Calculated properties

trigonal ZnRu₂O₆(112̄1) surface [P321, No. 150], slab: large; learned potential, on a structure that it relaxed and DFT didn't; machine-learning force field (MLFF) adsorption energy ΔE_ads of H at a geometry relaxed only with the MLFF -2.10 eV
cubic Zr₂Ru [Fd3̄m, No. 227]; DFT-r2SCAN; net magnetic moment μ 0.00 Bohr magnetons per atom
rhombohedral CdGaSbTe [R3m, No. 160]; DFT-r2SCAN; computed E_gap 0.24 eV
orthorhombic Tm₂(SO₄)₃ [Pbcn, No. 60]; DFT-HSE06; density 3.87 g/cm³; energy above the convex hull of competing phases -285 meV atom⁻¹ [measured: Tm2(SO4)3 (phase not stated): density 3.906 g/cm³ (296 K, sample not very pure, pycnometry)]
3C-SiC [F4̄3m, No. 216]; the study of doping limits (r2SCAN, against HSE06's band edges); E_C − E_F at the n-type doping limit -2.34 eV; Fermi-level limit for hole doping, measured upward from the top of the valence band -0.60 eV
rhombohedral BiCuP₂S₆ [R3̄, No. 148]; r2SCAN+rVV10; ΔE_f -0.35 eV per atom
cubic Hf₂Ni₃Al₅ [Fm3̄m, No. 225]; DFT-r2SCAN; density 7.58 g/cm³; energy above the convex hull of competing phases 177 meV atom⁻¹; cohesive energy per atom 4.95 eV per atom; Fermi-level density of states 0.65 per eV per atom
triclinic Hg₃Cd₈RuTe₁₂ [P1, No. 1]; r2SCAN+rVV10; net magnetic moment μ 0.08 Bohr magnetons per atom
rhombohedral AlSiTe(0001) surface [R3̄m, No. 166]; HSE06, as a correction to r2SCAN+rVV10; HSE06 ionisation potential (IP) for the lowest-energy facet 4.83 eV; HSE06 electron affinity 3.33 eV
tetragonal NiCu₂Zn [P4/mmm, No. 123]; DFT-r2SCAN; density 9.06 g/cm³; energy above the convex hull of competing phases 6 meV atom⁻¹; cohesive energy per atom 3.60 eV per atom; Fermi-level density of states 0.25 per eV per atom
RaF2 [Fm-3m]; DFT-r2SCAN; bulk modulus K 55 GPa
tetragonal ordered ZnSn₀.₅Si₀.₅P₂ [I4̄, No. 82]; an optimally tuned hybrid (PBE-based, with a spin-orbit correction); computed lowest direct band gap minus fundamental band gap from the optimally tuned hybrid 0.22 eV
hexagonal LuAl₃C₃(112̄0) surface [P6₃/mmc, No. 194]; the study of adsorption in HSE06+D4 (starting from r2SCAN's structures); adsorption energy of hydrogen from HSE06 with the D4 dispersion correction -1.12 eV
triclinic ordered BaSr₀.₁₂₅Ca₀.₈₇₅MoF₇ [P1, No. 1]; r2SCAN+U; density 4.51 g/cm³; energy above the convex hull of competing phases 28 meV atom⁻¹
hexagonal Zr₆CoSn₂ [P6̄2m, No. 189]; DFT-r2SCAN; density 7.27 g/cm³; energy above the convex hull of competing phases 0 meV atom⁻¹; cohesive energy per atom 5.49 eV per atom; Fermi-level density of states 0.91 per eV per atom
monoclinic La₂Sn₂O₇(102̄) surface [P2₁/c, No. 14]; DFT-r2SCAN; surface energy γ 0.76 J m-2